First-principles data

Calculations on AgLaO2 [No. 166] with GGA-PBEsol (remark: doubtful) yield an electron effective mass of 0.68 m_e.
Calculations on Al2PAs [R3m] with r2SCAN meta-GGA yield an electron effective mass of 0.32 m_e.
Calculations on ordered MgS0.5Se0.25Te0.25 [No. 6] with GGA-PBE yield an electron effective mass of 0.22 m_e.
Calculations on ordered RbLiSe0.5S0.5 [No. 99] (superlattice, 1/1 stacking) with r2SCAN meta-GGA yield an electron effective mass of 0.32 m_e.
With GGA-PBE, we obtain for Ga2InN3 [No. 44] an electron effective mass of 0.07 m_e.
With GGA-PBE, we obtain for AlGaInScO6 [No. 146] (superlattice, 2/2 stacking) an electron effective mass of 0.34 m_e.
With r2SCAN meta-GGA, we obtain for Ga2InScO6 [No. 187] (superlattice, 2/2 stacking) an electron effective mass of 0.40 m_e.
Calculations on ordered Sn0.25Si0.5Ge0.25O2 [No. 115] (superlattice, 1/1 stacking) with DFT-LDA yield an electron effective mass of 0.65 m_e.
With GGA-PBEsol, we obtain for SrSeS [No. 65] (superlattice, 1/1 stacking) an electron effective mass of 0.67 m_e.
With GGA-PBE, we obtain for ordered MgS0.25Se0.5Te0.25 [No. 121] an electron effective mass of 0.20 m_e.
With GGA-PBEsol, we obtain for ordered Mg0.5Cd0.5SiP2 [No. 82] an electron effective mass of 0.41 m_e.
Calculations on SnGeC2 [P63mc] with PBEsol+D3(BJ) (remark: doubtful) yield an electron effective mass of 0.18 m_e.
With GGA-PBE, we obtain for LaLuTa2O8 [P-1] (2 + 2 superlattice) (remark: doubtful) an electron effective mass of 1.64 m_e.
With GGA-PBE, we obtain for ordered Al0.5Ga0.5N [No. 187] (superlattice, 3/3 stacking) an electron effective mass of 0.26 m_e.
Calculations on Sc2YLaO6 [No. 164] (superlattice, 1/1 stacking) with GGA-PBE yield an electron effective mass of 0.98 m_e.
Calculations on Cs4PdPtC4 [P-3m1] (1 + 1 superlattice) with r2SCAN meta-GGA yield an electron effective mass of 0.41 m_e.
With rev-vdW-DF2, we obtain for ordered W0.5Mo0.5SeS [No. 187] (superlattice, 2/2 stacking) an electron effective mass of 0.49 m_e.
Calculations on Ba2F2IBr [No. 11] (superlattice, 2/2 stacking) with GGA-PBEsol yield an electron effective mass of 0.48 m_e.
Calculations on aluminium antimonide with PBE+D3(BJ) yield an electron effective mass of 0.31 m_e. As measured, it has an electron mass of 0.39 m_e (300 K).
Calculations on HfGeSi4C6 [P3m1] (2 + 2 superlattice) with GGA-PBEsol yield an electron effective mass of 0.89 m_e.
Calculations on AlGaO3 [No. 8] with revPBE yield an electron effective mass of 0.30 m_e.
With DFT-LDA, we obtain for Ag4TiSe4 [I-42m] an electron effective mass of 1.21 m_e.
Calculations on ferroelectric lithium metatantalate [No. 161] with GGA-PBE (remark: doubtful) yield an electron effective mass of 0.96 m_e.
With GGA-PBEsol, we obtain for ordered Al0.5Ga0.5P0.5As0.25Sb0.25 [No. 8] (superlattice, 4/4 stacking) an electron effective mass of 0.13 m_e.